Computed values

A C-on-N substitution (CN) in wurtzite boron nitride (12.5% C) was studied in DFT (PBEsol), where its length of lattice vector a equals 2.551 Å, its lattice constant c equals 4.249 Å, its doped-site bond distance d_avg, averaged over the 4 nearest neighbours equals 1.591 Å and its lattice volume change on a per-atom basis equals 1.745 %.
Within DFT (LDA), SrCa7 (P-6m2) (remark: doubtful) is found to have a density of states N(E) averaged over approximately EF ± 0.4 eV of 1.225 states/eV per atom.
Within rigid-ion Morse (force field), orthorhombic ordered Mg0.5Zn0.5O (Cmmm, #65) is found to have a volume of 12.4 Å³ per atom.
P substituting for S in galena (PbS) (Fm-3m) (1 in 16) was studied in DFT (LDA) (remark: doubtful: it includes the strain energy of another functional's geometry), where its substitution energy equals 1.48 eV.
The (010) surface of Ge5SSeTe3 (Cm) (8.2 Å film) was studied in PET-OMAD-S (machine-learned potential), where its specific surface energy equals 0.29 J m-2.
A neutral Mg vacancy (next to 3 S and 1 Se) in Mg2SSe (R3m) (32-atom cell) was studied in DFT (PBE), where its theoretical maximum gap around the Fermi energy equals 2.375 eV and its theoretical HOMO-LUMO energy gap ΔEHL equals 0.094 eV.
orthorhombic TiCoSi(001) surface (Pnma, #62) (10.3 Å film) was studied in PET-OMat-S (machine-learned potential), where its specific surface energy equals 2.51 J m-2.
A neutral Ta-on-Nb antisite (TaNb) (site 1 of 3) in orthorhombic TaNb5N6 (Pmm2, #25) (24-atom cell, from the pure elements) was studied in optB88-vdW (remark: doubtful: it includes the strain energy of another functional's geometry), where its formation energy equals -0.03 eV.